monoclinic Ga2O3, N–vacancy complex (N_O–V_Ga), on the Ga site with 4 O neighbours at a mean 1.84 Å and the O site with 3 Ga neighbours at a mean 1.87 Å, net spin 0 μB at charge -2 and 1 μB at charge -3 / DD-r2SCAN (remark: one charge is never the lowest (negative U); a lower electronic state was found; the pair isn't bound at some charges; one vibration describes it poorly; from an extrapolated curve; such values missed their lab check) / Huang–Rhys factor on the q = -3 potential energy surface, starting from the q = -2 structure 130